Computed values

formula & case & theory & forming-bond In–F Wiberg index \\
\hline
the first transition state in the aqueous cleavage of the In-O bond of In(OH)2(H2O)-OSn(OH)3 (a cluster model of an oxide of In, Ga, Zn or Sn, such as IGZO or ITO) by F⁻ & 3 further explicit waters, etchant at 1 mol/L, a path on which the metal first binds the new group; at this point: In-F forms & ωB97M-V/SMD//B3LYP-D4 & 0.10 \\